| Compound | Symmetry | Functional | Remark | G₀W₀ ionization energy (IE) of the lowest-energy facet [eV] | Electron affinity χ at the G_0W_0 level [eV] |
|---|---|---|---|---|---|
| ZnBeGe$_{2}$N$_{4}$ (100) | Pc | band alignment in G0W0 (on r2SCAN's bands) | from the mean of two faces 0.6 eV apart | 7.38 | 3.04 |